Task: estimate the PBEsol at r2SCAN's lattice result for O-site N next to Hf-site Sc in m-hafnium dioxide (charge state +1, 3-fold coordinated O site, C1 symmetry).
Answer: d(N–O) at the defect 1.388 Å

Q: What does r²SCAN give for an O atom (bonded to 1 In, 2 Ga and 1 Zn; 2.83 Å from the defect) at an O vacancy (charge +2; the missing O was bonded to 1 In, 1 Ga and 2 Zn; nearest metals Zn at 2.2 Å, In at 2.5 Å, Ga at 2.7 Å, Zn at 3.0 Å and In at 3.5 Å) in melt-quenched amorphous InGaZnO$_{4}$ (quench rate 3 K/ps) (remark: not checked against measurements; a learned potential made the glass; includes a lasting rearrangement of the glass; without the cell's charged background, about 0.2 eV higher per unit of positive charge; with the core hole its sign may differ)?
A: The initial-state contribution to the O 1s binding energy shift from the average over O atoms in the defect-free film is 0.58 eV and the initial-state chemical shift of the O 1s XPS binding energy from the same atom's defect-free value is 0.24 eV.

Q: What does r2SCAN+rVV10 on r2SCAN geometries give for (111) cleavage through a layer of substitutional Ga on Cu sites in copper (Cu) [Fm$\bar{3}$m] (gallium sheet concentration 4.52/nm², equivalent to 1 in every 4 primitive planar cells, neutral supercell, split at an interlayer distance of 2.06 Å) (remark: the same calculation in r2SCAN missed its lab check)?
A: The change in relaxed cleavage energy per gallium atom (energy of segregation from the crystal to the cleaved surface, negative means embrittlement) is -0.58 eV and the relative shift of the relaxed separation work from the pure-crystal value is -11.2 %.

Task: estimate the vdW-DF2 result for HF adsorbed on bare TiN(111), ending in Ti (coverage 1.08 per nm², reacted: split into F (on Ti) and H (on Ti), 1 F-H bond opened) (remark: the same calculation in r2SCAN+rVV10 missed its lab check; other products may be lower).
Answer: reactive adsorption energy from the gas (negative if exothermic) -4.22 eV

Task: estimate the r2SCAN with HSE06 band edges result for K in an interstitial position in monoclinic zirconium oxide (optimal growth conditions for doping, K at -0.01 eV on a chemical-potential scale where the pure element is 0) (remark: a lower state may be missing; the defect may not keep this charge in a larger cell; not checked against measurements).
Answer: formation energy (charge -1, Fermi level at VBM) 11.45 eV

Q: What does scalar-relativistic r2SCAN give for an isolated pair of neutral B and Tc atoms (lowest electronic state found, head-on collision, by centre-of-mass energy) (remark: not checked against measurements)?
A: The distance of closest approach r$_{0}$ at E = 300 eV is 0.578 Å, the distance of closest approach r$_{0}$ at E = 1000 eV is 0.3797 Å and the distance of closest approach r$_{0}$ at E = 3000 eV is 0.2383 Å.

Task: estimate the harmonic transition-state theory on RPBE//rev-vdW-DF2 result for the reaction CH3CHCH* → CH2CHCH* + H* on Al/Rh-terminated RhAl(110).
Answer: log10(k$_{f}$/s⁻¹) at 200 °C 0.6, log10(k$_{f}$/s⁻¹) at 300 °C 2.7, log10(k$_{f}$/s⁻¹) at 400 °C 4.1 and log10 of the reverse rate constant in s⁻¹ at 300 °C, per site at unit coverages 6.0

Task: estimate the optB88-vdW//rev-vdW-DF2 result for *CH$_{3}$OH → *CH$_{3}$O + *H on RuAl(100) (Al-terminated) (remark: not checked against measurements).
Answer: ΔE$_{r}$ (each adsorbed species calculated separately) -1.09 eV

Task: estimate the DLPNO-CCSD(T)/CBS//B3LYP-D4 plus ωB97M-V/SMD solvation result for the reaction of HF with Ti(OH)$_{3}$(OTiF$_{3}$) in water to give TiF$_{4}$ and Ti(OH)$_{4}$ (un-ionized molecules at 1 M in pure water, without explicit solvation) (remark: checked against only a few measurements; the continuum hydrates HF too weakly).
Answer: change in Gibbs energy on reaction at 25 °C 2.0 kJ/mol

Task: estimate the detailed balance with unit sticking on rev-vdW-DF2 result for Al(C$_{2}$H$_{5}$)F$_{2}$ on the Al/Ir-terminated (110) surface of IrAl (remark: this method missed its lab check on binding energies).
Answer: log10 k$_{des}$ (s⁻¹) at 200 °C -3.7, log10 k$_{des}$ (s⁻¹) at 300 °C 0.1 and log10 k$_{des}$ (s⁻¹) at 400 °C 2.7

Task: estimate the HSE06 result for Al-site Mg in α-aluminium oxide [R$\bar{3}$c] (charge +1, spin 1, about C1 symmetry, nucleus: Al with 6 O at 1.82 to 1.98 Å, 1.87 Å from the atom with the most spin) (remark: the isotropic part lacks core polarization).
Answer: isotropic hyperfine parameter a for ²⁷Al -11.6 MHz and axial part b of the aluminum-27 hyperfine interaction (A∥ = A$_{iso}$ + 2b) 0.49 MHz

Task: estimate the RPBE result for an N DB with three Ga back bonds near the Si$_{3}$N$_{4}$/Al$_{0.25}$Ga$_{0.75}$N interfaces on the polar faces (0.9 Å into the Al0.25Ga0.75N from interface 2, the N face, (000-1), of Al0.25Ga0.75N against Si3N4, total charge 0, reaction: N• + H2 → N-H + H) (remark: one path at one site in one model; the released atom ends up bonded, not free; no saddle lies above both ends; not checked against measurements).
Answer: E$_{a}$,rev 1.03 eV

Task: estimate the PBEsol result for Heusler InAg$_{2}$Li (r2SCAN lattice parameters and atomic positions).
Answer: Fermi velocity averaged over the Fermi surface 12.8 ×10⁵ m/s

Task: estimate the LAK result for Ga$_{7}$Pd$_{3}$ [Im$\bar{3}$m] (r2SCAN lattice parameters and atomic positions).
Answer: G/A (ballistic) across (001) 0.446 ×10¹⁵ S/m², G/A (ballistic) across (110) 0.409 ×10¹⁵ S/m² and G/A (ballistic) across (111) 0.420 ×10¹⁵ S/m²

Task: estimate the PBE0-D3(BJ)//ωB97X-D3(BJ) result for the gas-phase dissociative ionization e⁻ + WO2Me → WO2⁺ + CH3 + 2 e⁻ (remark: not checked against measurements).
Answer: thermochemical onset at 0 K 12.15 eV

Task: estimate the r2SCAN on HSE06 geometries result for a La-site vacancy next to an O-site vacancy in hexagonal lanthanum(III) oxide (charge -2, spin 1/2, on the O site with 4 La at a mean 2.39 Å, about Cs symmetry, nucleus: La with 6 O at 2.35 to 2.66 Å, 4.02 Å from the atom with the most spin, mean of 2 alike) (remark: the isotropic part lacks core polarization).
Answer: ¹³⁹La isotropic hyperfine coupling constant 279 MHz and b(¹³⁹La) (A∥ = a$_{iso}$ + 2b) 24.7 MHz